Simulation summary

Calculations on cubic Mg-Ti-Ni compound MgTiNi4 (F-43m) with r²SCAN yield an E_form of -0.29 eV atom⁻¹.

With LDA, we obtain for tetragonal potassium barium bismuth antimonide (K2Ba2BiSb) (P-4m2) an E_form of -0.76 eV atom⁻¹.

Calculations on rhombohedral Hf2PS2 (R-3m) with HSE06+D3(BJ) yield an E_form of -1.69 eV atom⁻¹.

Calculations on cubic Nb-Rh compound Nb3Rh (Pm-3n) with LDA yield an E_form of -0.28 eV atom⁻¹.

Calculations on CuCNSe (P63mc) with r²SCAN yield an E_form of 0.23 eV atom⁻¹.

With OFR2, we obtain for hexagonal magnesium palladium tin germanide (Mg4Pd2SnGe) (P-6m2) an E_form of -0.41 eV atom⁻¹.

With LAK, we obtain for tetragonal MgBa2Se2I2 (I4/mmm) an E_form of -1.97 eV atom⁻¹.

With PET-OMat-S (machine-learned potential), we obtain for rhombohedral rubidium bismuth telluride (RbBiTe2) (R-3m) an E_form of -0.62 eV atom⁻¹.

Calculations on trigonal NbTi5CN5 (P3m1) with LDA (remark: doubtful: it includes the strain energy of another functional's geometry) yield an E_form of -1.82 eV atom⁻¹.

With PET-MAD-S 1.6+D3(BJ) (machine-learned potential), we obtain for tetragonal BiIn2Pt4Ti4Sb (I-4) an E_form of -0.77 eV atom⁻¹.

Calculations on rhombohedral SbAlF6 (R-3) with PBEsol yield an E_form of -2.87 eV atom⁻¹.

Calculations on MnPt2Ga (P4/mmm) with SevenNet-0 (machine-learned potential) (remark: not the ground state) yield an E_form of -0.52 eV atom⁻¹.

With MACE-MPA-0+D3(BJ) (machine-learned potential), we obtain for Be2Mg2OTe3 (P-4m2) an E_form of -0.64 eV atom⁻¹.

With PBEsol, we obtain for hexagonal Zr-Zn compound ZrZn3 (P63/mmc) an E_form of -0.31 eV atom⁻¹.

With PET-OMat-S (machine-learned potential), we obtain for orthorhombic Sc-Cu-Ru-Ag compound Sc4CuRuAg4 (Cmmm) an E_form of -0.34 eV atom⁻¹.

Calculations on ZrZnAl2 (P4/mmm) with MS-PBEl yield an E_form of -0.50 eV atom⁻¹.

Calculations on TiTaAlC (P-3m1) with PBEsol yield an E_form of -0.68 eV atom⁻¹.

With optB88-vdW, we obtain for HfZrS2Te2 (Cm) (remark: doubtful: it includes the strain energy of another functional's geometry) an E_form of -1.33 eV atom⁻¹.

With optB88-vdW, we obtain for triclinic SnBa4GeSeS7 (P1) an E_form of -1.63 eV atom⁻¹.

With PBEsol, we obtain for rhombohedral GaIn4P2As3 (R3m) an E_form of -0.21 eV atom⁻¹.

Calculations on Zr2Se (P63/mmc) with r²SCAN yield an E_form of -1.03 eV atom⁻¹.

Calculations on rhombohedral gold tin antimonide (AuSn2Sb) (R-3m) with AM05 yield an E_form of -0.09 eV atom⁻¹.

Calculations on trigonal SrBaS2O8 (P-3m1) with LDA (remark: doubtful: it includes the strain energy of another functional's geometry) yield an E_form of -2.53 eV atom⁻¹.

Calculations on tetragonal Ti3BC3 (P4/mmm) with PET-OMAD-S (machine-learned potential) yield an E_form of -0.81 eV atom⁻¹.